First-principles data

zinc orthosilicate (I-42d, tetragonal), Pt atom occupying a Zn lattice site (Pt_Zn), on 1 of 8 sublattice sites / HSE06 / substitution energy: 5.2 eV
RhPd3 (Pm-3m, cubic), neutral interstitial H atom (H_i), Pd-rich limit, 32-atom supercell / r²SCAN / formation energy: 0.0 eV
Ga5PAs3Sb (Imm2), (010) surface, 6.1 Å film / LDA / surface energy: 0.8 J/m2
Ru2Ir2Co (Immm, orthorhombic) / r²SCAN / magnetic moment: 0.3 μB/atom
ScPd5Ag2 (I4/mmm), (100) surface, 9.9 Å film / r²SCAN / mean distance to the nearest neighbour: 2.746 Å / distance between the film's outermost nuclei: 8.174 Å / shortest distance between two atoms: 2.676 Å
TiMoS4 (Cm, monoclinic), two-dimensional (2D) nanosheet, 2-layer / rev-vdW-DF2 / cleavage energy: 0.4 J/m2
Mg2HfGa5 (C2/m, monoclinic), Si atom occupying a Ga lattice site (Si_Ga) (next to 8 Ga and 4 Hf), on 1 of 20 sublattice sites / r²SCAN+SOC (remark: doubtful) / density of states within about 0.4 eV of the Fermi level: 0.331 states/eV per atom
CeRh2Ge2 (I4/mmm) / r²SCAN / density of states within about 0.2 eV of the Fermi level: 0.799 states/eV per atom
Ba2Ag2Sn (C2/c, monoclinic), (0 1 0)-oriented surface, d_slab = 9.4 Å / r²SCAN / mean distance to the nearest neighbour: 3.020 Å / distance between the film's outermost nuclei: 8.302 Å / shortest distance between two atoms: 2.748 Å
Hf2CrN3 (Immm, orthorhombic) / r²SCAN+rVV10 (remark: doubtful: it includes the strain energy of another functional's geometry) / formation energy: -1.6 eV/atom
Sn2SSe (R3m), neutral S-on-Se antisite, 28-atom cell / LDA / computed widest gap near the Fermi level: 0.304 eV / computed gap between filled and empty levels: 0.304 eV
MgZn2SSe2 (P3m1, trigonal), (11-20)-oriented surface, d_slab = 8.0 Å / optPBE-vdW / ionization potential: 6.1 eV